First-principles data

HfO<sub>2</sub> (Pca2<sub>1</sub>, #29), Ti on the Hf site neighboring an O vacancy, charge +1, spin 1/2, on the O site with 4 Hf at a mean 2.18 Å, about C1 symmetry, nucleus: Hf with 7 O at 2.09 to 2.24 Å, 3.69 Å from the atom with the most spin by r2SCAN on HSE06 geometries (remark: the electron may be partly the host's own) -> integrated spin magnetization in the atom's Voronoi volume 0.004 electrons
4H-SiC, Tc on the Si site, 4H polytype, charge +1, spin 1, on the quasi-cubic site of Si, about C3v symmetry, nucleus: C with 4 Si at 1.88 to 1.89 Å, 4.81 Å from the atom with the most spin, mean of 3 alike by r2SCAN on HSE06 geometries -> integrated spin magnetization in the atom's Voronoi volume 0.005 electrons